Calculated properties

## α-cristobalite SiO2(101) surface with 4.9 single silanol groups per nm², N atom (in C10H25HfN2O; bonded to 2 C and Hf; one of 2 alike) of the adsorbed product of the step O-Hf(NEtMe)3* + tBuOH → O-Hf(NEtMe)2(OtBu)* + HNEtMe (earlier: Hf(NEtMe)4 binds at O-H and loses NEtMe as HNEtMe), coverage = 0.61/nm2
PBEsol ΔSCF on r²SCAN+rVV10 geometries results
remark: its lab check passed, but had no case like this; the product may have lower forms
binding energy Eb of the nitrogen 1s level with respect to the vacuum level of the surface without adsorbates (calibrated to one measured line): 402.80 eV

## β-Si3N4 (0001) facet functionalized with NH2 at 6.0/nm² and NH at 6.0/nm², N atom (in AlCl2H5HfN3; bonded to 2 H, Al and Hf) of the adsorbed product of the step Hf-N-H* + AlCl3 → Hf-N-AlCl2* + HCl (earlier: HfCl4 binds at N-H and loses Cl as HCl, then NH3 replaces the grafted group's Cl with NH2, releasing HCl (three times)), coverage = 0.67/nm2
HSE06 ΔSCF on r²SCAN+rVV10 geometries results
remark: its lab check passed, but had no case like this; the product may have lower forms
binding energy Eb of the nitrogen 1s level with respect to the vacuum level of the surface without adsorbates (calibrated to one measured line): 402.13 eV
binding energy offset of the nitrogen 1s photoemission peak from the substrate's own peak: 1.70 eV